{"compound": "rhombohedral C60 polymer (C)", "space_group": "R-3m", "method": "r2SCAN+rVV10", "bulk modulus [GPa]": 56, "experimental value": "C (diamond, Fd-3m): bulk modulus 460 GPa"}
{"compound": "SSeSi", "space_group": "P2₁/c, No. 14", "method": "r2SCAN+rVV10", "bulk modulus [GPa]": 19}
{"compound": "La₂SnTe (lanthanum tin telluride)", "space_group": "R3̄m, No. 166", "method": "r2SCAN", "bulk modulus [GPa]": 49}
{"compound": "magnesium hafnate", "space_group": "R3̄, No. 148", "method": "r2SCAN+rVV10", "bulk modulus [GPa]": 164}